Calculated properties

* gas-phase reaction Hf(MeCp)2(CH3)2 + Si(OH)(NH2)3 → Hf(OSi(NH2)3)(MeCp)2(CH3) + CH4, second reactant: a molecular model of a silanol on nitride; surface modeled: silicon nitride: ωB97X-D3(BJ) r(Hf–O) for the bond formed in the first product 1.96 Å, Mayer bond order of the new Hf-O bond in the first product 0.97, Hirshfeld charge of Hf in the first product 0.58 e, H-C distance (new bond, second product) 1.10 Å, second-product Mayer bond order for the newly created H–C bond 1.00
* complex between the products HfH2(CH3O)2 and CH3OH of the gas-phase HfH(CH3O)3 + H2 protolysis, singlet spin state: ωB97X-D3(BJ) Hf-O bond length (bond that breaks during the reaction) 2.32 Å, Hf-O Mayer bond order (bond broken by the reaction) 0.29, H···H separation for the bond broken by the reaction 2.35 Å, Mayer index for the H–H bond that undergoes scission 0.00, d(Hf–H) for the bond formed by the reaction 1.90 Å, Mayer bond order of the Hf–H bond formed in the reaction 0.94
* transition state of the gas-phase reaction Hf(CH3O)(MeCp)2(CH3) + cyclo[OSiH2OSiH2OSiH2] → Hf(OSiH2OSiH2OSiH2OCH3)(MeCp)2(CH3), singlet path; second reactant: a molecular model of a siloxane ring of three Si; surface modeled: silica: ωB97X-D3(BJ) interatomic distance R(Hf-O) of the cleaving bond 2.27 Å, Mayer bond index of the breaking Hf···O bond 0.35, interatomic distance R(Si-O) of the cleaving bond 1.85 Å, Mayer bond index of the breaking Si···O bond 0.69, length of the developing hafnium–oxygen bond 2.22 Å, Mayer bond order (MBO) of the Hf–O bond being formed 0.36
* first intermediate in H3PO4-induced Hf–O bond rupture in water for a Hf(OH)3–OHf(OH)3 cluster representing HfO2, no further explicit waters, etchant at 1 mol/L, a path on which the metal first binds the new group; at this point: with the bond whole and a new group other than water on the metal: B3LYP-D4/C-PCM interatomic distance r(Hf-O) for the bond to the departing group 1.992 Å
* product complex (PC) for the ligand exchange Hf(CH3O)4(g) + GeH4(g) → HfH(CH3O)3(g) + GeH3OCH3(g), singlet spin state: ωB97X-D3(BJ) Hf-O bond length (bond that breaks during the reaction) 2.27 Å, Hf-O Mayer bond order (bond broken by the reaction) 0.31, Ge-H bond length (bond that breaks during the reaction) 2.54 Å, Ge-H Mayer bond order (bond broken by the reaction) 0.10, d(Hf–H) for the bond formed by the reaction 1.91 Å, Mayer bond order of the Hf–H bond formed in the reaction 0.84
* fourth TS on the aqueous pathway for H3PO4-induced Hf–O bond cleavage in the Hf(OH)3–OHf(OH)3 cluster representing HfO2, no further explicit waters, etchant at 1 mol/L, a path on which the metal first binds the new group; at this point: Hf-O forms: B3LYP-D4/C-PCM interatomic distance r(Hf-O) for the bond to the departing group 2.092 Å, abs(ν_imag) 75 cm-1, r(Hf–O, forming) 3.030 Å, angle between the forming bond and the leaving-group bond 94 degrees
* second transition state in the aqueous cleavage of the Hf-O bond of Hf(OH)3-OY(OH)2(H2O) (a cluster model of doped or mixed HfO2) by HF, 3 further explicit waters, etchant at 1 mol/L, a path on which the metal first binds the new group; at this point: Hf-O breaks and H transfer: B3LYP-D4/C-PCM interatomic distance r(Hf-O) for the bond to the departing group 2.493 Å, abs(ν_imag) 1024 cm-1
* gas-phase proton-transfer reaction Hf(CH3O)3(OH) + H2O → Hf(CH3O)2(OH)2 + CH3OH: ωB97X-D3(BJ) r(Hf–O) for the bond formed in the first product 1.94 Å, Mayer bond order of the new Hf-O bond in the first product 0.98, Hirshfeld charge of Hf in the first product 0.88 e, H-O distance (new bond, second product) 0.96 Å, second-product Mayer bond order for the newly created H–O bond 0.98